| Crystal | Space group | Case | Theory | Closest manganese–selenium distance, charge state 0 [Å] | Δr(Mn) from the lattice site, q = 0 [Å] |
|---|---|---|---|---|---|
| cubic MgSe$_{8}$Zn$_{7}$ | #216 | Mn at the Mg position, an ordered alloy | HSE06 | 2.51 | 0.01 |